| Compound | Space group | Theory | Remark | Formation energy [eV per atom] |
|---|---|---|---|---|
| TeSO4 | Ima2 | MACE-MPA-0 (machine-learned potential) | - | -1.23 |
| BaPb3Se4 | Cmmm | HSE06 | - | -1.01 |
| ZrTa2Ga4 | I4/mmm | HSE06 | doubtful: it includes the strain energy of another functional's geometry | -0.46 |
| indium(III) phosphate (InPO4) | F-43m | PBEsol | - | -1.91 |